DFT results

| compound | symmetry | functional | bulk modulus [GPa] |
|---|---|---|---|
| LiInCo4Se8 | F-43m | GGA-PBEsol | 81 |
| Sc2GaAlO6 | Cm | MACE-MPA-0 (machine-learned potential) | 128 |